Simulation summary

A slab cut parallel to the (0001) plane of CuAg4 (approximately 11 Å thick, {111} in cubic notation, with palladium replacing the outermost silver) was studied in LDA, where its DOS within ~0.2 eV of EF equals 0.492 states/eV per atom.
Zn3Se2S (space group I-4m2) was studied in DD-r2SCANH, where its computed band gap equals 3.01 eV.
A (11-20) slab of ordered Ga0.5Al0.5P0.75As0.25 (space group P3m1, trigonal) (thickness t = 7.8 Å) was studied in HSE06, where its computed minimum vertical band gap equals 2.535 eV.
Within MVS, the (001) surface of Ta2NbMo8 (space group C2/m) (20.5 Å film) is found to have a work function φ of 3.67 eV.
Within BEEF-vdW, a neutral hydrogen interstitial defect (H_i) in silicon (space group P2221, orthorhombic) (cell size N_atoms = 72) is found to have a total spin magnetic moment of the cell of 1 Bohr magnetons and a maximum atom-resolved spin moment of 0.120 Bohr magnetons.
Zr5HfN5 (space group C2/m, monoclinic) was studied in r2SCAN+SOC, where its DOS within ~0.4 eV of EF equals 0.364 states/eV per atom.
A neutral magnesium monovacancy (V_Mg) (site 4 of 4) in In3Mg5Sr2 (space group P-4m2, tetragonal) (cell size N_atoms = 30) was studied in SG4, where its DOS within ~0.4 eV of EF equals 0.506 states/eV per atom.
A slab cut parallel to the (110) plane of Cd2Sr (approx. thickness 11 Å, Ag instead of the outermost Cd) was studied in r2SCAN, where its DOS within ~0.2 eV of EF equals 0.656 states/eV per atom.
ordered Hf0.5Zr0.5SiC2 (space group P3m1, trigonal) was studied in SCAN, where its median optical excitation energy equals 4.173 eV.
Within PBEsol, substitutional cadmium on the titanium site (Cd_Ti) in Ti2Ba3O6 (space group I4/mmm, tetragonal) (substituted fraction x = 1/6) (remark: doubtful: it relaxed to a cell whose proportions differ from the given one's by over 8%) is found to have a substitution energy E_sub of 3.17 eV.
A neutral zirconium monovacancy (V_Zr) (site 2 of 3) in ordered Zr0.875Ti0.125N (space group P4/mmm, tetragonal) (cell size N_atoms = 32) was studied in r2SCAN+SOC, where its DOS within ~0.4 eV of EF equals 0.339 states/eV per atom.
A (110) slab of Au2Ba (space group I41/amd, tetragonal) (thickness t = 9.4 Å) was studied in r2SCAN (remark: doubtful), where its DOS within ~0.2 eV of EF equals 0.335 states/eV per atom.
Sb4O2S2TeSe (space group Cm, monoclinic) was studied in r2SCAN+D3(BJ), where its V/N equals 23.7 Å3/atom.
Within MS0, a (10-11) slab of potassium tantalate (space group R-3, rhombohedral) (thickness t = 13.6 Å) is found to have a CBM depth below vacuum of 1.15 eV.
Within optB88-vdW, substitutional tin on the aluminum site (Sn_Al) (site 1 of 2) in Al4Ag (space group I4/m, tetragonal) (substituted fraction x = 1/32) is found to have a DOS within ~0.4 eV of EF of 0.373 states/eV per atom.
Within PBEsol, substitutional hafnium on the titanium site (Hf_Ti) in Ta5Ti (space group P21/m, monoclinic) (substituted fraction x = 1/4) is found to have a DOS within ~0.4 eV of EF of 1.405 states/eV per atom.